Calculated properties

[r2SCAN+rVV10] LiScAl₂ in P4/mmm, #123, (2 2 1) surface: work function = 2.8 eV
[r2SCAN+U] CrVO₄ in P2/c, #13: largest atomic moment = 2.34 μB, magnetisation = 0.00 T, lead of parallel spins over the best other order = -3.5 meV per magnetic atom [observed: CrVO4 (Cmcm): ordered moment = 2.1 μB (for Cr, 4.2 K)]